AM05 run on Mg2Fe3Ga [R-3m] finished: electronic density of states near the Fermi level (within about 0.2 eV) = 0.912 states/eV per atom, electron spin polarization in an energy window around EF = -47.17 %, maximum site-projected spin moment = 2.246 μB
DFT-PBEsol run on VCu3 [Pm-3m] (remark: doubtful) finished: modulus of rigidity (Hill average) = 51.32 GPa, Young's modulus E in the Hill approximation = 138.6 GPa, Poisson's ratio (Voigt–Reuss–Hill average) = 0.350, polycrystalline longitudinal sound velocity = 5.229 km/s, transverse elastic wave velocity in the polycrystal = 2.509 km/s, ΘD (elastic) = 363.8 K
DFT-PBEsol run on MgTa2O6 [C2/m] (remark: doubtful) finished: harmonic mean of the directional hole effective masses = 2.921 m₀
DFT-r2SCAN run on V2RhPd [P4/mmm] finished: formation energy from the elements = -0.31 eV/atom
DFT-r2SCAN run on MnB2SiO6 [R-3] finished: maximum site-projected spin moment = 4.597 μB
optB88-vdW run on Cu2GaAlO4 [P-3m1], (0001) plane strained biaxially by +1.6% finished: electron effective mass = 0.53 m₀
EAM (force field) run on TaW4Mo5 [P4/mmm] finished: K0 = 280 GPa
HSE06+D3(BJ) run on C12H12S4 [P21/c] (remark: doubtful: the cell isn't fully relaxed) finished: electron effective mass = 2.70 m₀